Formula & Symmetry & Case & Theory & Result \\
\hline
TiSiC2 & P3m1 & P substituting for C (site 2 of 8), 1 in 24 & DFT-PBEsol & net spin moment of the cell 1 μB; largest spin moment on one atom 0.088 μB \\
monoclinic ScYO$_3$ & C2/m, No. 12 & - & DFT-PBEsol & volume 13 Å³ per atom \\